Calculated properties

r²SCAN + T-matrix and Boltzmann transport gives Si on Zn's site in ZnInGaO4 (R3m) (ordered model, charge +2, no free-carrier scattering, 1e20 defects/cm³) (remark: this method missed its lab check on dopants that give free carriers; the defect's scattering is probably a little low; the real, disordered material conducts heat much less well) a ⟨τph-def⁻¹⟩ at 0.5 THz of 0.12 ns⁻¹, a ⟨τph-def⁻¹⟩ at 1 THz of 2.6 ns⁻¹, a ⟨τph-def⁻¹⟩ at 1.5 THz of 25 ns⁻¹, a ⟨τph-def⁻¹⟩ at 2 THz of 160 ns⁻¹, a ⟨τph-def⁻¹⟩ at 3 THz of 65 ns⁻¹ and a ⟨τph-def⁻¹⟩ at 4 THz of 89 ns⁻¹.

LDA on r²SCAN+rVV10 geometries gives an unsupported (001) nanosheet comprising 6 cationic layers of t-Hf0.5Zr0.5O2 (P42/nmc) (indexed with a = 3.6 Å, b = 3.6 Å, c = 5.2 Å, alternating Hf/Zr planes, -3% in-plane biaxial strain, unpassivated) (remark: not checked against measurements) a surface energy (mean of both faces, relative to the equally strained crystal) of 1.6 J/m2, an energy difference ΔE relative to the undeformed monoclinic (P21/c) bulk crystal of 551.9 meV per cation, an energy of the corresponding bulk at the same strain with respect to unstrained monoclinic (P21/c) bulk of 137.8 meV per cation and an absolute electrostatic potential energy difference between the vacuum regions on either side of the slab of 0.00 eV.

vdW-DF2 predicts that atomic O adsorbed on bare Ta(110) (coverage 0.81 per nm²) (remark: the same calculation in r2SCAN+rVV10 missed its lab check) has an electronic adsorption energy ΔE_ads, exothermic negative of -7.75 eV and an adsorption energy with respect to 1/2 O2(g) of -5.05 eV.

ωB97M-V//r²SCAN+rVV10 predicts that the reaction BH3(g) + H* → BH2* + H2(g) (exchange with a surface group; the two bonds swap partners) at a surface Si atom on H-passivated Si(111) (lateral cell area of 1.15 nm²) (remark: not checked against measurements; a higher saddle may lie on the way; no saddle was found) has an activation barrier relative to the adsorbed state of 0.78 eV.